## Ta(NH3)Cp adsorbed on N-terminated ε-TaN(10-11)
rev-vdW-DF2 results
sum of net atomic Bader charges over the adsorbate: -0.15 e
ΔΦ$_{ads}$ at an area of 1.12 nm² per adsorbate: -1.01 eV
top harmonic vibrational frequency of the adsorbed species: 3418 cm⁻¹

## surface-bound CH$_{3}$CHCH on aluminum-terminated Ni$_{2}$Al$_{3}$(10-11)
rev-vdW-DF2 results
sum of net atomic Bader charges over the adsorbate: -2.06 e
ΔΦ$_{ads}$ at an area of 1.21 nm² per adsorbate: 0.06 eV
top harmonic vibrational frequency of the adsorbed species: 2970 cm⁻¹

## Al(CH$_{3}$)$_{3}$_ad on the mixed Al–Rh termination of RhAl(110) already covered by Rh adatoms at an areal density of 15.8 nm⁻², surface cell area 1.01 nm²
rev-vdW-DF2 results
remark: a bond is so stretched that an adsorbate may be little more than its pieces; an adsorbed state may be short-lived; it may split as it lands
sum of net atomic Bader charges over the adsorbate: 0.91 e
ΔΦ$_{ads}$: -0.66 eV
top harmonic vibrational frequency of the adsorbed species: 3021 cm⁻¹

## Si(CH$_{3}$)(CHCH$_{2}$) adsorbed on the Al/Cu-terminated (101) surface of θ-CuAl$_{2}$
rev-vdW-DF2 results
remark: the surface itself rearranges
sum of net atomic Bader charges over the adsorbate: -1.50 e
ΔΦ$_{ads}$ at an area of 1.41 nm² per adsorbate: -0.36 eV
top harmonic vibrational frequency of the adsorbed species: 3025 cm⁻¹

## atomic N adsorbed on Ge(111), with one Cl on each top Ge atom, 0.80/nm² coverage
r2SCAN+rVV10 results
remark: a bond of the surface opens
adsorbate charge state from Bader charge analysis (net charge, electron gain negative): -1.53 e
adsorption-induced vacuum level shift: -0.04 eV
absolute Hirshfeld spin moment of the adsorbate: 0.12 μ_B

## HCHO on Br/Mo(110) at an Br precoverage of 6.2 atoms/nm², surface cell area 1.12 nm²
rev-vdW-DF2 results
sum of net atomic Bader charges over the adsorbate: -0.93 e
ΔΦ$_{ads}$: 0.05 eV
top harmonic vibrational frequency of the adsorbed species: 2963 cm⁻¹

## adsorbed SiH$_{4}$ on Si-terminated NiSi$_{2}$(111) carrying 9.5 pre-adsorbed Cl per nm², surface cell area 1.15 nm²
rev-vdW-DF2 results
remark: the surface itself rearranges
sum of net atomic Bader charges over the adsorbate: 0.01 e
ΔΦ$_{ads}$: 0.00 eV
top harmonic vibrational frequency of the adsorbed species: 2184 cm⁻¹

## SiCl$_{4}$ on the Si-terminated tetragonal MoSi$_{2}$(112) surface at an initial Mo coverage of 19.4 atoms/nm², surface cell area 1.24 nm²
rev-vdW-DF2 results
remark: an adsorbed state may be short-lived; it may split as it lands
sum of net atomic Bader charges over the adsorbate: -0.25 e
ΔΦ$_{ads}$: -0.36 eV
top harmonic vibrational frequency of the adsorbed species: 570 cm⁻¹

## SiBrCl2 adsorbed on Si-terminated HfSi(210) (axes b < c < a)
rev-vdW-DF2 results
remark: some starts fell apart, so it may be short-lived
sum of net atomic Bader charges over the adsorbate: -0.81 e
ΔΦ$_{ads}$ at an area of 1.07 nm² per adsorbate: 0.51 eV
top harmonic vibrational frequency of the adsorbed species: 490 cm⁻¹

## CCCH(O)O adsorbed on Ir(100)
rev-vdW-DF2 results
sum of net atomic Bader charges over the adsorbate: -1.29 e
ΔΦ$_{ads}$ at an area of 1.19 nm² per adsorbate: -0.37 eV
top harmonic vibrational frequency of the adsorbed species: 2964 cm⁻¹

## cyclic fragment cyclo[CCHCHCHCH] adsorbed at the Al/Cu-terminated (001) facet of η2-CuAl, with b < c < a
rev-vdW-DF2 results
sum of net atomic Bader charges over the adsorbate: -1.46 e
ΔΦ$_{ads}$ at an area of 1.23 nm² per adsorbate: 0.00 eV
top harmonic vibrational frequency of the adsorbed species: 3125 cm⁻¹

## SiH$_{2}$Cl on δ-Ni$_{2}$Si(100) in the b < a < c setting, Ni-terminated, precovered with CH$_{2}$CHCH$_{2}$ (2.9 nm⁻²), surface cell area 1.05 nm²
rev-vdW-DF2 results
remark: the layer rearranges into a higher form than its reference, and a lower one may exist
sum of net atomic Bader charges over the adsorbate: -0.01 e
ΔΦ$_{ads}$: 0.27 eV
top harmonic vibrational frequency of the adsorbed species: 2140 cm⁻¹

## PH adsorbed on Co/Si-terminated CoSi2(110)
rev-vdW-DF2 results
sum of net atomic Bader charges over the adsorbate: -0.53 e
ΔΦ$_{ads}$ at an area of 1.21 nm² per adsorbate: -0.14 eV
top harmonic vibrational frequency of the adsorbed species: 2258 cm⁻¹

## acetic acid adsorbed on α-quartz SiO2(10-10) with 7.6 vicinal silanols per nm², coverage 0.76 × 10¹⁴ cm⁻², molecular state
r2SCAN+rVV10 results
adsorbate charge state from Bader charge analysis (net charge, electron gain negative): 0.01 e
adsorption-induced vacuum level shift: -0.44 eV

## SiH3N(CH3)2 adsorbed on Si-terminated PtSi(011) (axes b < a < c) precovered with 3.8 CH2CHCH2 per nm², surface cell area 1.58 nm²
rev-vdW-DF2 results
sum of net atomic Bader charges over the adsorbate: 0.00 e
ΔΦ$_{ads}$: -0.13 eV
top harmonic vibrational frequency of the adsorbed species: 3000 cm⁻¹

## W(CO)$_{6}$ on a fluorinated bixbyite In$_{2}$O$_{3}$(111) slab with 3.4 F in bridging sites per nm², coverage 0.56 × 10¹⁴ cm⁻², molecular state
r2SCAN+rVV10 results
adsorbate charge state from Bader charge analysis (net charge, electron gain negative): -0.01 e
adsorption-induced vacuum level shift: -0.38 eV

## SiH3 adsorbed on Si-terminated tetragonal WSi2(112) precovered with 6.4 Br per nm², 1.24 nm² cell
rev-vdW-DF2 results
remark: the surface itself rearranges; the layer has a lower arrangement that the search missed
sum of net atomic Bader charges over the adsorbate: -0.25 e
ΔΦ$_{ads}$: -0.10 eV
top harmonic vibrational frequency of the adsorbed species: 2108 cm⁻¹

## AlH(CH3O) adsorbed on Al-terminated D023-ZrAl3(110)
rev-vdW-DF2 results
sum of net atomic Bader charges over the adsorbate: -0.53 e
ΔΦ$_{ads}$ at an area of 1.47 nm² per adsorbate: -0.13 eV
top harmonic vibrational frequency of the adsorbed species: 3023 cm⁻¹

## Ni(EtCp)2 adsorbed on Al/Ni-terminated NiAl(110) precovered with 21.9 Ni per nm², 1.64 nm² cell
rev-vdW-DF2 results
remark: the program warned about an electronic state
sum of net atomic Bader charges over the adsorbate: 0.21 e
ΔΦ$_{ads}$: -1.42 eV
top harmonic vibrational frequency of the adsorbed species: 3153 cm⁻¹

## I_ad on the Si-terminated NbSi$_{2}$(10-12) slab already carrying 11.7 O adatoms per nm², surface cell area 1.53 nm²
rev-vdW-DF2 results
remark: the surface itself rearranges; the layer rearranges into a higher form than its reference, and a lower one may exist; the layer has a lower arrangement that the search missed; may include a further rebuilding of the surface
sum of net atomic Bader charges over the adsorbate: -0.30 e
ΔΦ$_{ads}$: -0.10 eV
top harmonic vibrational frequency of the adsorbed species: 113 cm⁻¹

## C$_{2}$H$_{6}$ adsorbed on Si(111)-(1×1)-Cl with monolayer Cl termination of the top Si atoms, coverage 0.87 × 10¹⁴ cm⁻², molecular state
r2SCAN+rVV10 results
adsorbate charge state from Bader charge analysis (net charge, electron gain negative): 0.00 e
adsorption-induced vacuum level shift: 0.00 eV

## CH$_{4}$ on fluorinated r-GeO$_{2}$(110) with terminal and bridging F densities of 5.6 and 5.6 nm⁻², coverage 0.93 × 10¹⁴ cm⁻², molecular state
r2SCAN+rVV10 results
adsorbate charge state from Bader charge analysis (net charge, electron gain negative): 0.02 e
adsorption-induced vacuum level shift: -0.06 eV

## bis(dimethylamino)dimethylsilane adsorbed on clean aluminum(111), coverage 0.91 × 10¹⁴ cm⁻², molecular state
r2SCAN+rVV10 results
remark: some Bader basins are ill defined
adsorbate charge state from Bader charge analysis (net charge, electron gain negative): -0.14 e

## BH on Rh(100)
rev-vdW-DF2 results
remark: some starts fell apart, so it may be short-lived
sum of net atomic Bader charges over the adsorbate: 0.11 e
ΔΦ$_{ads}$ at an area of 1.16 nm² per adsorbate: 0.02 eV
top harmonic vibrational frequency of the adsorbed species: 1624 cm⁻¹

## HCHO adsorbed on Ru(0001) with a precoverage of 2.9 CH$_{2}$CHCH$_{2}$ nm⁻², surface cell area 1.02 nm²
rev-vdW-DF2 results
sum of net atomic Bader charges over the adsorbate: -0.67 e
ΔΦ$_{ads}$: 0.05 eV
top harmonic vibrational frequency of the adsorbed species: 2854 cm⁻¹

## adsorbed C$_{2}$H$_{6}$ on clean In$_{0.5}$Ga$_{0.5}$As(110), coverage 0.69 × 10¹⁴ cm⁻², molecular state
r2SCAN+rVV10 results
remark: the alloy is an ordered stand-in
adsorbate charge state from Bader charge analysis (net charge, electron gain negative): -0.02 e
adsorption-induced vacuum level shift: -0.16 eV

## CNH adsorbed on Si-terminated IrSi(011) (axes b < a < c) precovered with 15.3 Si per nm², 1.57 nm² cell
rev-vdW-DF2 results
remark: the surface itself rearranges; an adsorbed state may be short-lived; the layer is metastable
sum of net atomic Bader charges over the adsorbate: -1.90 e
ΔΦ$_{ads}$: -0.09 eV
top harmonic vibrational frequency of the adsorbed species: 3263 cm⁻¹

## CHNH2 adsorbed on Si-terminated Mo5Si3(110)
rev-vdW-DF2 results
sum of net atomic Bader charges over the adsorbate: -1.20 e
ΔΦ$_{ads}$ at an area of 1.01 nm² per adsorbate: -0.78 eV
top harmonic vibrational frequency of the adsorbed species: 3381 cm⁻¹

## Al(N(CH3)2)3 adsorbed on Al-terminated RuAl(100) precovered with 1.9 (EtCp) per nm², surface cell area 1.61 nm²
rev-vdW-DF2 results
remark: the layer rearranges into a higher form than its reference, and a lower one may exist; the layer has a lower arrangement that the search missed; the search may have missed a lower arrangement of the layer
sum of net atomic Bader charges over the adsorbate: -0.49 e
ΔΦ$_{ads}$: -0.04 eV
top harmonic vibrational frequency of the adsorbed species: 3046 cm⁻¹

## BF$_{3}$(ads) on clean Pd(111), coverage 0.95 × 10¹⁴ cm⁻², molecular state
r2SCAN+rVV10 results
adsorbate charge state from Bader charge analysis (net charge, electron gain negative): -0.07 e
change in work function on adsorption (ΔΦ): -0.09 eV

## CCHCHO on Pt(111)
rev-vdW-DF2 results
sum of net atomic Bader charges over the adsorbate: -0.31 e
ΔΦ$_{ads}$ at an area of 1.29 nm² per adsorbate: -0.67 eV
top harmonic vibrational frequency of the adsorbed species: 3054 cm⁻¹

## MoF6 adsorbed on hydroxylated β-Ga2O3(010), with 5.8 terminal OH and 5.8 bridging OH per nm², coverage 0.73 per nm², intact
r2SCAN+rVV10 results
remark: at best metastable, as a reacted form is lower in r2SCAN+rVV10; a bond of the surface opens
adsorbate charge state from Bader charge analysis (net charge, electron gain negative): -0.62 e
adsorption-induced vacuum level shift: 0.23 eV